crystal	symmetry	theory	result
cubic Fe5Co3	Im-3m	r²SCAN	N(EF) 0.24 per eV per atom
orthorhombic Nb2RhIr5	Pbam	r²SCAN	Nb 4d contribution to N(EF) in states per eV per Nb atom 0.18; Rh 4d contribution to N(EF) in states per eV per Rh atom 0.34; Ir 5d contribution to N(EF) in states per eV per Ir atom 0.32
monoclinic La4As2TeSe	P2/m	r²SCAN+rVV10	ħω_p 3.66 eV; Fermi-surface rms average of vF 6.09 ×10⁵ m/s; ρλ 23.3 ×10⁻¹⁶ Ω m²; lowest plasma frequency ωp 3.47 eV; maximum plasma frequency 3.83 eV; ρ × λ (best axis) 21.7 ×10⁻¹⁶ Ω m²
orthorhombic Y7Ni2S2	Imm2	r²SCAN	d ln μ/d ln V of the magnetic moment μ 1.45; bulk modulus B 59.7 GPa
trigonal CsBiVCl6	P312	r²SCAN+U+rVV10	average QTAIM charge of Cs 0.90 e; average QTAIM charge of Bi 1.76 e; average QTAIM charge of V 1.45 e; average QTAIM charge of Cl -0.69 e
orthorhombic ScCoGa4	Cmcm	r²SCAN	N(EF) 0.33 per eV per atom
TiF4	C2/c	r²SCAN+rVV10	me* at 4° from c 7.2 m_e; electron effective mass along b 8.9 m_e; effective mass of conduction electrons along a direction inclined 4° to the reciprocal lattice vector a* 24 m_e
trigonal Ag2FeF8	P-3m1	r²SCAN+U	average QTAIM charge of Ag 1.35 e; average QTAIM charge of Fe 2.22 e; average QTAIM charge of F -0.62 e